DFT-PBEsol gives Pd₃Zn in Cmmm, No. 65 a bulk modulus B of 186 GPa.
PET-OMat-S (machine-learned potential) predicts that MnSnPb in Ima2, No. 46 has a bulk modulus B of 65 GPa.
PET-MAD-S 1.6 (machine-learned potential) predicts that V5Pt3 in P-4m2 has a bulk modulus B of 223 GPa.
PET-OMat-S (machine-learned potential) gives Y2TiMoCSi2 in Cm a bulk modulus B of 121 GPa.